DFT results

monoclinic Y2Si2O7(110) on a rhombohedral InF3(10-11) substrate
functional: r²SCAN+rVV10
work of separation: 1.78 J/m2
shortest interatomic distance across the interface: 2.08 Å
interface dipole: -2.14 eV

Fm-3m PrH2(111) on I4/mmm Gd2BiO2(101)
functional: r²SCAN+rVV10
work of separation: 1.23 J/m2
shortest interatomic distance across the interface: 2.35 Å
Φ(PrH2) − Φ(Gd2BiO2): -0.820 eV